| crystal | space group | functional | magnitude of the RPA energy difference from the ZrBeSi-type phase [meV/atom] |
|---|---|---|---|
| LaPtSb | F-43m | derived from the RPA on a second structure type (on r²SCAN's orbitals) | 35 |